Calculated properties

When LaSb2O4I (space group P4/mmm) is calculated with HSE, the calculated min. direct gap is 1.883 eV. We ran DD-r2SCANH on Sr4Se2BrCl3 (space group Cm) and found that its calculated min. direct gap is 5.745 eV.